Computed values

Formula  Space group  Method  Remark  Result  experiment
Mn1 N2 Sn1  Pna21, orthorhombic  r²SCAN+rVV10  -  largest altermagnetic band splitting 0.13 eV; average altermagnetic (AM) splitting of opposite-spin bands 0.019 eV; E(lowest non-altermagnetic order) − E(lowest altermagnetic order) 28.0 meV per magnetic atom  -
Cu10 S13 Te4  I-42m, tetragonal  r²SCAN  -  theoretical density 4.78 g cm⁻³; formation energy ΔEcp relative to the most competing phases 31 meV per atom; cohesive energy of the solid 3.39 eV atom⁻¹  -
strontium iron molybdenum oxide (Sr2FeMoO6)  P21/c, monoclinic  r²SCAN+U  -  highest magnetic moment on any atom 3.94 μ_B; net magnetization 0.38 T; energy of the lowest non-ferromagnetic order relative to the ferromagnetic state -91 meV per magnetic atom  Sr2FeMoO6 (orthorhombic): saturation magnetisation = 0.25 T
Cu1 O4 Tc1  R3, rhombohedral  r²SCAN  -  E_form -1.20 eV atom⁻¹  -
AcBi2NiReO9  Pna21  r²SCAN+U  the magnetic order is undecided  highest magnetic moment on any atom 1.67 μ_B; net magnetization 0.12 T  -
Cl2 Re3 Te4 Tl1  P-1, triclinic  r²SCAN+rVV10  -  theoretical density 8.21 g cm⁻³; formation energy ΔEcp relative to the most competing phases 17 meV per atom; cohesive energy of the solid 4.38 eV atom⁻¹  -
Os3 Se2 Ta9 W4  P4mm, tetragonal  r²SCAN+rVV10  -  mean atomic volume 17.1 Å3/atom  -
Br5 Cs1 Ra2  I4/mcm, tetragonal  GGA-PBE  -  E_form -2.08 eV atom⁻¹  -